Computed values

## Ag2AuSn in P3m1
DFT-PBE results
remark: doubtful
mean density of states in a window of roughly ±0.4 eV centred on EF: 0.311 states/eV per atom

## costibite cobalt antimony sulfide, point defect Ga_Co, 1/8 substitution
revPBE results
remark: doubtful: the average over energy may be far from the value at the Fermi level itself, and can even change the other way
mean density of states in a window of roughly ±0.4 eV centred on EF: 0.289 states/eV per atom

## AlCu in R-3m, No. 166, point defect Zn_Al, 1/16 substitution
DFT-PBE results
mean density of states in a window of roughly ±0.4 eV centred on EF: 0.321 states/eV per atom

## Pb3C2Ge in P3m1, No. 156
rSCAN results
mean density of states in a window of roughly ±0.4 eV centred on EF: 0.228 states/eV per atom

## CsAgF3 perovskite
TPSS results
mean density of states in a window of roughly ±0.4 eV centred on EF: 0.247 states/eV per atom

## Ta2WPtSi4 in Pm, No. 6
DFT-PBE results
mean density of states in a window of roughly ±0.4 eV centred on EF: 0.556 states/eV per atom

## HfZr2N3 in Immm, No. 71
DFT-PBE results
mean density of states in a window of roughly ±0.4 eV centred on EF: 0.323 states/eV per atom
highest zone-center phonon frequency of the computed cell: 499.4 cm⁻¹
free-carrier plasma energy averaged over all directions: 7.915 eV
orientation-averaged ρλ product: 7.681 10⁻¹⁶ Ω m²
enthalpy of mixing ΔH_mix from the Fm-3m end members HfN and ZrN: -5.255 meV per atom

## PbGe3 in P63mc, No. 186, point defect Ga_Pb, 1/8 substitution
DFT-PBEsol results
remark: doubtful
mean density of states in a window of roughly ±0.4 eV centred on EF: 0.161 states/eV per atom

## Ni3AgCu2Sn2 in Cmmm, No. 65, point defect V_Sn^× (site 1 of 2), supercell size: 32 atoms
DFT-PBE results
mean density of states in a window of roughly ±0.4 eV centred on EF: 0.559 states/eV per atom

## PtCu2 in Immm, No. 71, point defect Ni_Pt, 11.1% Ni doping
DFT-PBEsol results
mean density of states in a window of roughly ±0.4 eV centred on EF: 0.533 states/eV per atom

## TaTi3Si2Ge2 in Pmmm, No. 47
DFT-PBE results
mean density of states in a window of roughly ±0.4 eV centred on EF: 0.600 states/eV per atom

## V3CN2 in P-3m1, No. 164
DFT (LDA) results
mean density of states in a window of roughly ±0.4 eV centred on EF: 0.721 states/eV per atom

## Ti3PdSi4 in Pm, No. 6, point defect Bi_Si (site 4 of 4), 12.5% Bi doping
DFT-PBEsol results
mean density of states in a window of roughly ±0.4 eV centred on EF: 0.524 states/eV per atom

## LaB4C2 in Amm2, No. 38
TPSS results
remark: doubtful: the average over energy may be far from the value at the Fermi level itself, and can even change the other way
mean density of states in a window of roughly ±0.4 eV centred on EF: 0.205 states/eV per atom

## body-centered cubic strontium
LDA (VWN) results
mean density of states in a window of roughly ±0.4 eV centred on EF: 1.254 states/eV per atom

## CsBa2 in P63/mmc, No. 194
DFT-PBEsol results
mean density of states in a window of roughly ±0.4 eV centred on EF: 1.013 states/eV per atom

## HfTaC2 in R-3m, No. 166, point defect Zr_Hf, 1/7 substitution
optB88-vdW results
mean density of states in a window of roughly ±0.4 eV centred on EF: 0.263 states/eV per atom

## MoGeSi in Pmn21, No. 31
DFT (LDA) results
mean density of states in a window of roughly ±0.4 eV centred on EF: 0.123 states/eV per atom

## TaNb2Co8Ni in Pmm2, No. 25, point defect Mn_Co (site 4 of 8), 12.5% Mn doping
DFT (LDA) results
mean density of states in a window of roughly ±0.4 eV centred on EF: 1.122 states/eV per atom
spin polarization P close to the Fermi level: -4.19 %
largest local spin magnetic moment μ_spin: 1.325 Bohr magnetons

## La3Al11 in Immm, Hf substituting for La (site 1 of 2), 11.1% Hf
DFT-PBEsol results
mean density of states in a window of roughly ±0.4 eV centred on EF: 0.412 states/eV per atom

## MoN (molybdenum mononitride) in P3m1, No. 156, point defect N_i^×, supercell size: 36 atoms
DFT (LDA) results
mean density of states in a window of roughly ±0.4 eV centred on EF: 0.498 states/eV per atom

## Zr6CN3 in R3, No. 146, point defect V_N^× (site 1 of 3), supercell size: 30 atoms
DFT-PBEsol results
mean density of states in a window of roughly ±0.4 eV centred on EF: 0.588 states/eV per atom

## Pt2Ge in P31m, No. 157, point defect V_Pt^× (10-fold site), supercell size: 27 atoms
DFT-PBEsol results
mean density of states in a window of roughly ±0.4 eV centred on EF: 0.246 states/eV per atom

## ordered Mo0.5W0.5N in P-6m2, No. 187
RPBE results
mean density of states in a window of roughly ±0.4 eV centred on EF: 0.530 states/eV per atom

## BaCuRuAs2 in I-4m2
DFT-PBE results
mean density of states in a window of roughly ±0.4 eV centred on EF: 0.767 states/eV per atom

## β-tin-type indium(III) antimonide
DFT-PBEsol results
mean density of states in a window of roughly ±0.4 eV centred on EF: 0.417 states/eV per atom

## In4PAsSb2 in Cm, Si substituting for Sb (site 2 of 2), under +3% of biaxial strain in the (001) plane (on the ordered crystal's own axes), 12.5% Si
DFT (LDA) results
mean density of states in a window of roughly ±0.4 eV centred on EF: 0.126 states/eV per atom

## YB2 (yttrium diboride) in Cmmm, No. 65
DFT-PBEsol results
mean density of states in a window of roughly ±0.4 eV centred on EF: 0.346 states/eV per atom
free-carrier plasma energy averaged over all directions: 5.277 eV
orientation-averaged ρλ product: 11.16 10⁻¹⁶ Ω m²

## PbSiGe2 in I-42d, No. 122
DFT-PBEsol results
mean density of states in a window of roughly ±0.4 eV centred on EF: 0.085 states/eV per atom

## Hf2CN in R-3m, No. 166, point defect Ti_Hf, 12.5% Ti doping
DFT-PBEsol results
mean density of states in a window of roughly ±0.4 eV centred on EF: 0.245 states/eV per atom

## Ag2Cu3Al5 in C2/m, No. 12
DFT-PBE results
mean density of states in a window of roughly ±0.4 eV centred on EF: 0.227 states/eV per atom

## TiVO4 in Pc, No. 7
DFT-r2SCAN results
mean density of states in a window of roughly ±0.4 eV centred on EF: 0.283 states/eV per atom
spin polarization P close to the Fermi level: 99.38 %
largest local spin magnetic moment μ_spin: 0.787 Bohr magnetons